According to MACE-MPA-0 (machine-learned potential), rhombohedral Ge<sub>2</sub>Pb<sub>2</sub>STe<sub>3</sub> (R3m) has a formation energy from the elements of -0.26 eV per atom.